Computed values

rev-vdW-DF2//r2SCAN+rVV10 predicts that the etch step *MoI + *I → MoI2(g) (the Mo is an adatom, and takes I from the terrace) on Mo(110) with 3.6 I per nm² on its terrace (1.12 nm² cell) (remark: not checked against measurements; other bonds change too) has an E_rxn to the adsorbed product state of 0.02 eV. RPBE//rev-vdW-DF2 gives the dissociation step *CH3C(CH3)N → *CH3CN + *CH3 on the (100) facet of TiN terminated by both N and Ti (remark: not checked against measurements) a surface reaction energy ΔE, each adsorbate in its own cell of 0.82 eV. optB88-vdW//rev-vdW-DF2 gives the reaction CH3CH2C* → CH3CHC* + H* on Si-terminated C54-TiSi2(111) (remark: not checked against measurements) a surface reaction energy ΔE, each adsorbate in its own cell of 0.11 eV. rev-vdW-DF2 predicts that the reaction CH2CHCH2O* → CH2CHCH2* + O* on Co(0001) (remark: not checked against measurements) has a surface reaction energy ΔE, each adsorbate in its own cell of -0.81 eV. optB88-vdW//rev-vdW-DF2 gives the reaction MoH2(Cp)* → MoH2* + (Cp)* on Si-terminated hexagonal MoSi2(10-11) (remark: this method puts whole depositions too far uphill; the surface itself rearranges; an adsorbed atom has sunk below the surface) a surface reaction energy ΔE, each adsorbate in its own cell of 2.11 eV. r2SCAN+rVV10 gives the reaction [C2H2N3]* + Ru(EtCp)2 → EtCp* + [C2H2N3]Ru(EtCp) (Ru(EtCp)2 = bis(ethylcyclopentadienyl)ruthenium) at a full inhibitor layer of 1,2,4-triazole (bound by triazole + OH* → C2H2N3* + H2O; 3.4 per nm²), less one molecule per cell, on amorphous SiO2 surface with an OH density of 4.1 nm⁻² (lateral cell area: 1.45 nm²) (remark: not checked against measurements; one patch of a glass that a learned potential made; the slab has a lower form) a ΔEr for non-interacting reactants going to non-interacting products of 2.63 eV. rev-vdW-DF2//r2SCAN+rVV10 gives the reaction O-H* + HfCp2Me2 → O-Hf(C5H5)Me2* + CpH (HfCp2Me2 = bis(cyclopentadienyl)dimethylhafnium) on β-Si3N4(0001) with 6.0 OH and 6.0 NH per nm² (1.50 nm² cell) (remark: not checked against measurements; the slab has a lower form) a final-state energy with products adsorbed, relative to reactants at infinite separation of -0.62 eV, a ΔEr for non-interacting reactants going to non-interacting products of -0.33 eV and a desorption energy of the gaseous by-product of 0.29 eV. r2SCAN+rVV10//rev-vdW-DF2 predicts that the dissociation step *CH3NH → *CH3 + *NH on the (100) facet of HfN terminated by both Hf and N (remark: not checked against measurements; the program warned about an electronic state) has a surface reaction energy ΔE, each adsorbate in its own cell of -0.32 eV. optB88-vdW//rev-vdW-DF2 gives the reaction Rh(CH2CHCHCH2)(Cp)* → Rh(CH2CHCHCH)(Cp)* + H* on Rh(111) (remark: this method puts whole depositions too far uphill) a surface reaction energy ΔE, each adsorbate in its own cell of -0.61 eV. RPBE//rev-vdW-DF2 gives the reaction CHCHCCH* → CHCCHC* + H* on Ir(211) (remark: not checked against measurements) a surface reaction energy ΔE, each adsorbate in its own cell of -0.08 eV. rev-vdW-DF2 gives the Al3Ti(110) surface reaction AlH(N(CH3)2) → AlH + N(CH3)2 (Al termination, all species adsorbed) (remark: this method puts whole depositions too far uphill) a surface reaction energy ΔE, each adsorbate in its own cell of 0.28 eV. rev-vdW-DF2 predicts that the reaction CH3NC(CH3)O* → CH3C(O)NCH2* + H* on Ru(10-15) (remark: not checked against measurements) has a surface reaction energy ΔE, each adsorbate in its own cell of -0.02 eV.